First-principles data

compound, symmetry, experiment, theory, D(E) averaged from about 0.2 eV below to about 0.2 eV above E_F [states/eV per atom], average electron speed at the Fermi level [10⁵ m/s], spin polarization near the Fermi level [%], max. atomic spin moment m_s [Bohr magnetons]
FePt, P-6m2, "FePt (CuAuI type, P4/mmm): ordered moment = 2.8 μB (for Fe, 300 K, ordered, moment parallel to c, neutron diffraction)", revTPSS, 0.886, 3.692, -58.35, 2.918